DFT results

- Sr2Ca2Sb2S (space group I4/mmm), +6.75% shear strain between [001] and [110]: RS-DDH calculated bandgap 1.28 eV
- CoPtAgCu (space group Pmm2): DFT (LDA) calculated bandgap 0.00 eV